[r2SCAN + spin-orbit coupling] TiPtSi (space group Pnma), electrons (remark: The undoped crystal's own electrons and holes change the coefficient by 10 μV/K or more up to 10²⁰ per cm³ at 300 K, up to 10²¹ at 600 K and up to 10²¹ at 900 K, and the second set's often at heavier doping and lower temperature too. Those values, of which some even have their sign reversed, hang on the overlap, and on giving electrons and holes the same relaxation time. HSE06 gives these bands no gap): Seebeck coefficient at 300 K and a carrier concentration of 1e+18 cm⁻³ = 32 μV K⁻¹, Seebeck coefficient at 300 K and a carrier concentration of 1e+19 cm⁻³ = 30 μV K⁻¹, Seebeck coefficient at 300 K and a carrier concentration of 1e+20 cm⁻³ = 16 μV K⁻¹, Seebeck coefficient at 300 K and a carrier concentration of 1e+21 cm⁻³ = -36 μV K⁻¹